Computed values

compound  system  functional  remark  total in-plane IR intensity per cell (both components added) [km/mol]
Q³ α-cristobalite SiO₂(101) surface (4.9 SiOH nm⁻²)  band of the antisymmetric C-H stretch of CH3 bonded to Si (6 modes per cell) at the reacting site before the step O-SiMe3* + BCl3 → O-BCl2* + SiMe3Cl (earlier: SiMe3(NMe2) binds at O-H and loses NMe2 as HNMe2), 1.6 nm² cell  DFT (PBEsol)  not checked against measurements; rough, from few k-points  15